Calculated properties

Compound  Symmetry  Case  Theory  Formation energy [eV/atom]
CsSc2ZrSbTe3  R3m  -  DFT (r2SCAN)  -1.2
Ba₂InSbTe₂  Pnma  -  hybrid DFT (HSE06)  -1.3
Hf2ZrCN2  P4/nmm  -  DFT (r2SCAN)  -1.7
CaMg₇Ni₂O₁₀  C2/m  -  r2SCAN+U+rVV10  -2.7
BiCuF₈  P1̄  without spin polarization  HSE06+D3  -1.5
Sr₂GaNbO₆  I4/m  -  DFT (r2SCAN)  -3.0
CsPaS₃  Pm3̄m  -  r2SCAN+rVV10  -1.8
Ta11TcGe24  C2  -  DFT (r2SCAN)  -0.1
Ca₃PbS₄  I4̄3m  -  DFT (r2SCAN)  -2.0
Ba₂ZnTeO₆  R3̄m  -  r2SCAN+rVV10  -2.3
Zr₈C₅  R3̄m  -  DFT (r2SCAN)  -0.8
La₁₆Rh₁₅In₈B  Imm2  -  DFT (PBEsol)  -0.6
Ti2HgBC  R-3m  no spin  DFT (r2SCAN)  -0.8
Zn₃₁SnTe₃₂  P4̄3m  -  r2SCAN+rVV10  -0.5
RbInO₂  I4̄2d  -  DFT (r2SCAN)  -1.7
Hf₂SnN MAX phase  P6₃/mmc  -  DFT (r2SCAN)  -1.1
CaSmHf₈C₃N₇  P2/m  -  DFT (r2SCAN)  -1.7
CsSc₄Ir₁₂Be₂Ge₂  I4/mmm  -  DFT (r2SCAN)  -0.5
ordered AlSe₀.₅S₀.₅  R3m  -  HSEsol  -0.9
NaLiC2O4  P-1  -  r2SCAN+rVV10  -1.7
Na₃Fe₃Te₂O₁₂  Ia3̄d  -  r2SCAN+U  -1.6
CaCo4B  P6/mmm  -  DFT (r2SCAN)  0.0
TiNbIr₃  I4mm  -  DFT (r2SCAN)  -0.6
K2ZrSnTe4  P2/c  -  r2SCAN+rVV10  -1.0
AgHIF  Cmc2₁  -  r2SCAN+rVV10  -1.0
Fe₂CoNiPt₂  Fdd2  -  DFT (r2SCAN)  -0.2
BaHfN₂  P4/nmm  -  DFT (r2SCAN)  -1.6
Na2CaPt2  I4/mmm  -  DFT (r2SCAN)  -0.4
orthorhombic LaInO3  Pnma  -  DFT (r2SCAN)  -2.8
La₁₂AgCu₁₁O₃₆  P1̄  -  hybrid DFT (HSE06)  -2.0
Hf₈In₂Al₂N₅  P3̄m1  -  DFT (r2SCAN)  -1.3
LaC₉  P6̄2m  -  r2SCAN+rVV10  -0.1